Simulation summary

O interstitial near the m-HfO2(001)/a-SiO2 interface, 0.1 Å into the amorphous SiO2 from interface 2, bonded to 2 Si at charge 0, bonded to 2 Si at charge -2 by TASK (remark: one site in one model; includes a wider rearrangement of the stack; the defect moves or rebonds away from this site; its depth differs with its charge; the same calculation in HSE06 missed its lab check) -> (0/-2) charge transition level above the VBM of monoclinic HfO2 0.31 eV